| Compound | Symmetry | System | Functional | Calculated occupied-unoccupied gap [eV] |
|---|---|---|---|---|
| In7GaAs5Sb3 | R3m | neutral As vacancy (site 3 of 5), 48-atom cell | DFT-r2SCAN | 0.000 |